Within r²SCAN, La3Cu2Zn2P4 in P-3m1 is found to have a n(Zn 3d) per atom summed over filled states of 10, an occupied Zn 3d band centre relative to E_F of -8.22 eV, a n(P 3p) per atom summed over filled states of 4.1 and an occupied P 3p band centre relative to E_F of -3.71 eV.
Within r²SCAN, GaIrPdZn in P4mm is found to have a CIELAB lightness L* of 75, a CIE a* of 2, a yellowness (b*) of 8 and a CIELAB chroma C* of 8.
Within r²SCAN, F6Na2RbSb in R3 is found to have a valence-band hole effective mass within the ab plane of 10 m0 and a hole mass parallel to the c-axis of 6.9 m0.
Within r²SCAN, AsGe3La2Pd4 in P4mm is found to have a shortest Ge–Ge distance of 2.50 Å, a minimum Pd–Ge interatomic distance of 2.50 Å, a minimum Ge–As interatomic distance of 2.52 Å, a minimum La–As interatomic distance of 3.30 Å and a minimum La–Ge interatomic distance of 3.32 Å.
Mg5Ag4Zn in P4/mmm was studied in r²SCAN, where its unscreened Drude plasma energy equals 7.55 eV, its minimum unscreened plasma energy over polarizations equals 7.04 eV, its lowest plasmon frequency equals 8.75 eV, its plasmonic quality factor −ε_1/ε_2 at 633 nm equals 1.4, its solar absorptivity of the opaque material equals 18 % and its visible light transmission (VLT) through a 10 nm film equals 21 %.
CaSn3Te4 in Cmmm was studied in r2SCAN+rVV10, where its minimum Ca–Te interatomic distance equals 3.17 Å and its minimum Sn–Te interatomic distance equals 3.18 Å.
Within r2SCAN+rVV10, La3Sb2Se in Immm is found to have an average atomic basin volume of lanthanum from Bader analysis of 24.2 Å3, an average atomic basin volume of antimony from Bader analysis of 43.5 Å3 and an average atomic basin volume of selenium from Bader analysis of 35.8 Å3.
S4SbTl3 in P-1 was studied in HSE, where its theoretical band-gap energy equals 1.99 eV.
Gd2O6Pu in P-3m1 was studied in r²SCAN, where its minimum Pu–O interatomic distance equals 1.94 Å and its minimum Gd–O interatomic distance equals 2.31 Å.
AlPd8Pt2 in C2/m was studied in r²SCAN, where its maximum ρλ over the transport axes equals 12.0 ×10⁻¹⁶ Ω m².
Au2CuMnO6 in C2/c was studied in r2SCAN+U, where its electron effective mass in a direction tilted 3 degrees from the c axis equals 0.87 m0, its m_e* (3° from a*) equals 3.0 m0 and its m_e*[010] equals 3.7 m0.
K6NpO6 in R-3 was studied in r2SCAN+U, where its average atomic basin volume of potassium from Bader analysis equals 20.0 Å3, its average atomic basin volume of neptunium from Bader analysis equals 14.4 Å3 and its average atomic basin volume of oxygen from Bader analysis equals 17.3 Å3.
Within r²SCAN, F6PbSi in R-3m is found to have an electron DOS mass m_de of 1.7 m0, a 300 K effective density of conduction-band states N_C of 5.7e+19 cm^-3, an energy separation to the next conduction band of 1.33 eV, an effective mass of a hole (m*_h) of 1.8 m0, a density-of-states mass m_d* for holes of 7.3 m0 and a N_v at 300 K of 4.9e+20 cm^-3.
Within r2SCAN+rVV10, BaHgSiS4 in Ama2 is found to have a formation energy relative to the convex hull of 0.0 meV/atom, a cohesive energy of the solid of 4.07 eV atom⁻¹, a density of 4.55 g/cc and a formation enthalpy with spin-orbit coupling of -1.204 eV atom⁻¹.
Within r²SCAN, Nb6TiV in Cmmm is found to have a spectral width of the hyperbolic regime of 0.00 eV and an interband ε_2 averaged over 800–2500 nm of 53.
AgSe2 in C2/m was studied in r2SCAN+rVV10, where its Ag 4d partial density of states at the Fermi level per eV per Ag atom equals 0.041 and its Se 4p partial density of states at the Fermi level per eV per Se atom equals 0.22.
O8P2Rb2Zr in P-3 was studied in r²SCAN, where its magnitude of C_Q(Zr) equals 5.61 MHz, its highest NQR transition frequency for Zr equals 1.68 MHz, its P-site V_zz equals -2.82 ×10²¹ V/m² and its phosphorus electric field gradient (EFG) asymmetry parameter equals 0.00.
Sc4WRu5 in P4/mmm was studied in r²SCAN, where its E_f equals -0.48 eV atom⁻¹.
NbSn4Ti in I4/mcm was studied in r²SCAN (remark: metallic, and in good metals electrons carry most of the heat), where its K/G equals 2.17, its speed of longitudinal sound waves equals 4.49 km s⁻¹, its sound velocity v_T (shear mode) equals 2.40 km s⁻¹, its mean sound speed equals 2.68 km s⁻¹, its Debye temperature T_D equals 282 K and its minimal lattice thermal conductivity (k_min) equals 0.65 W/mK.
KAgBiF5 in C2/c was studied in r²SCAN, where its n(Bi 6p) per atom summed over filled states equals 1.0, its occupied Bi 6p band center relative to the valence band maximum equals -4.89 eV, its n(F 2p) per atom summed over filled states equals 5.7 and its occupied F 2p band center relative to the valence band maximum equals -3.56 eV.
Co2ScTa in P4/mmm was studied in r²SCAN, where its local magnetic moment on Sc equals -0.21 Bohr magnetons, its local magnetic moment on Ta equals -0.09 Bohr magnetons and its local magnetic moment on Co equals 1.40 Bohr magnetons.
Within r2SCAN + spin-orbit coupling, YNb2O5N in P1 is found to have a valence-band spin splitting Δ_v of 0.00 meV and a conduction-band spin splitting of 14 meV.
KYSnBr6 in P-31c was studied in r2SCAN+rVV10 shifted to the HSE06 gap, where its ordinary index n_o at 589 nm (E ⊥ c) equals 2.02 and its refractive index n in the crystallographic c direction at λ = 589 nm equals 1.94.
Within r²SCAN, IrPtZn5 in P4/mmm is found to have a reflectivity at 450 nm of 55 %, a reflectivity at 550 nm of 64 %, a reflectivity at 633 nm of 63 % and a reflectivity at 650 nm of 63 %.